Task: estimate the harmonic transition-state theory on r²SCAN+rVV10//rev-vdW-DF2 result for the reaction Ru(CH3CH)Cp(CO)2* → RuCp(CO)2* + CH3CH* on Ru(10-15) (remark: the same calculation in rev-vdW-DF2 missed its lab check on barriers).
Answer: 200 °C forward rate constant, log10(k/s⁻¹) 12.7, 300 °C forward rate constant, log10(k/s⁻¹) 12.7, 400 °C forward rate constant, log10(k/s⁻¹) 12.6 and log10 kb (s⁻¹ per site, unit coverages) at 300 °C -1.0